First-principles data

When an O atom (bonded to 1 In and 2 Ga at 1.85 to 2.10 Å) in amorphous InGaZnO4 (cooled at 3 K/ps) (defect-free, quenched sample 5) is calculated with r2SCAN with semicore states (remark: such values missed their lab check; a learned potential made the glass), the NQCC C_Q for ¹⁷O is 3.13 MHz.